Calculated properties

| compound | symmetry | case | theory | result | lab value |
|---|---|---|---|---|---|
| LaPd2 | P6/mmm | - | PW91 | density of states within about 0.2 eV of the Fermi level 0.600 states/eV per atom; mean Fermi velocity 4.293 10⁵ m/s | - |
| hexagonal B2Hf | - | - | vdW-DF-cx | density of states within about 0.2 eV of the Fermi level 0.099 states/eV per atom; Drude plasma energy (mean over directions) 4.665 eV; Drude plasma energy (in the basal plane) 4.739 eV; Drude plasma energy (along c) 4.514 eV; resistivity times mean free path, ρλ (mean over directions) 22.12 10⁻¹⁶ Ω m²; resistivity times mean free path, ρλ (in the basal plane) 21.42 10⁻¹⁶ Ω m² | - |
| Mo2Ta | I4/mmm | at the lattice parameters of TaNi2 | WC | density of states within about 0.2 eV of the Fermi level 0.606 states/eV per atom; mean Fermi velocity 7.428 10⁵ m/s | - |
| NTi | - | +2% [111] uniaxial strain | DFT-PBE | density of states within about 0.2 eV of the Fermi level 0.414 states/eV per atom; mean Fermi velocity 7.106 10⁵ m/s; Drude plasma energy (mean over directions) 7.787 eV; Drude plasma energy (in the basal plane) 7.877 eV; Drude plasma energy (along c) 7.604 eV; resistivity times mean free path, ρλ (mean over directions) 5.995 10⁻¹⁶ Ω m² | unstrained NTi (Fm-3m): plasma energy = 7 eV |